1. non-crystalline In-Zn oxide of metal composition In:Zn = 1:2, O atom (bonded to 4 Zn; 3.61 Å from the defect) at interstitial H (charge -1; as H on metal; nearest metals Zn at 1.7 Å, Zn at 2.0 Å, In at 2.0 Å, In at 2.8 Å and Zn at 3.3 Å): LAK on r²SCAN geometries (remark: such values missed their lab check; a learned potential made the glass; it may ionize in a larger cell; usually not the lowest form at this charge) nuclear quadrupole coupling constant C_Q of ¹⁷O 2.74 MHz
2. H-passivated 4H-SiC(0001), one H per surface Si, after H→Cl exchange of 12.2 atoms per nm², removal of one surface atom as SiCl(g), 0.98 nm² cell: r²SCAN+rVV10 (remark: not checked against measurements; a rebuilt layer, which a real surface needn't reach; an upper bound; on the hexagonally stacked one of this polytype's two terraces) lowest removal energy found among the sites, with any ligands supplied by the surface 8.36 eV